First-principles data

DFT-PBEsol run on Ga₆AlBP₄Sb₄ (space group #8) finished: formation energy referenced to the R3m phases of Ga₃AlP₂Sb₂ and Ga₃BP₂Sb₂ = 1.689 meV/atom